Calculated properties

According to DFT (r2SCAN), Tl3Ga9O2S13 in P-6, #174 has an energy separation between the two highest valence bands of 0.12 eV.

According to r2SCAN+rVV10, Cs2Sr3Cl8 in C2/m, #12 has an energy separation between the two highest valence bands of 0.00 eV.